Computed values

Q: What does DFT-HSE06 give for the C_i defect in 3R-InSe (chemical potentials referenced to the elemental phases) (remark: a lower state may be missing; not checked against measurements)?
A: The formation energy (charge +1, Fermi level at VBM) is 4.83 eV and the formation energy (charge -1, Fermi level at VBM) is 5.48 eV.